rev-vdW-DF2 gives an adlayer of MeCp on Hf/N-terminated HfN(100) (1.54 nm² surface supercell) (remark: not checked against measurements; the program warned about an electronic state) an adsorbate formation energy averaged over the layer, 3.9 nm⁻², with chemical potentials set by CH₄(g) and H₂(g) of 5.20 eV and an adsorbate formation energy averaged over the layer, 4.5 nm⁻², with chemical potentials set by CH₄(g) and H₂(g) of 5.51 eV.